ordered MgTe₀.₂₅Se₀.₇₅ (No. 215), (221)-oriented surface by r2SCAN+rVV10 -> surface energy γ 0.71 J/m^2
C54 TiGe₂ (No. 70), (111)-oriented surface by r2SCAN+rVV10 -> surface energy γ 1.50 J/m^2
MoRe2Al (Fm-3m), (210) surface by DFT-r2SCAN -> surface energy γ 3.08 J/m^2
pyrochlore Pb₄Ru₄O₁₃, (110)-oriented surface by r2SCAN+rVV10 -> surface energy γ 1.24 J/m^2
Li₇Zn₄InSi₄S₁₆ (No. 3), (110)-oriented surface by DFT-r2SCAN -> surface energy γ 0.30 J/m^2
Sc₁₇Ti₄Ta₄C₂₁ (No. 2), (101̄)-oriented surface by DFT-r2SCAN -> surface energy γ 1.92 J/m^2
MgGeV₂O₈ (No. 81), (210)-oriented surface by DFT-r2SCAN (remark: may be polar) -> surface energy γ 0.73 J/m^2
NbS₃ (No. 11), (102̄)-oriented surface by r2SCAN+rVV10 -> surface energy γ 0.42 J/m^2
GdYGaHf₃N₃ (No. 12), (101̄)-oriented surface by DFT-r2SCAN -> surface energy γ 1.83 J/m^2
Li₇MgBi (No. 156), (202̄3)-oriented surface by r2SCAN+rVV10 -> surface energy γ 0.67 J/m^2
Mg₂Pt₄As (No. 123), (001)-oriented surface by DFT-r2SCAN -> surface energy γ 0.53 J/m^2
Ca₁₀V₆O₂₅ (No. 174), (112̄1)-oriented surface by DFT-r2SCAN -> surface energy γ 0.80 J/m^2
Ta₆Co₈Be₁₅ (No. 225), (311)-oriented surface, no spin by DFT-r2SCAN -> surface energy γ 3.07 J/m^2
LiAg₃Ta₄O₁₂ (No. 6), (001)-oriented surface by DFT-r2SCAN -> surface energy γ 1.09 J/m^2
CsInO₂ (No. 122), (101)-oriented surface by DFT-r2SCAN -> surface energy γ 0.72 J/m^2
HgAl₂SiAs₄ (No. 82), (103)-oriented surface by r2SCAN+rVV10 -> surface energy γ 0.84 J/m^2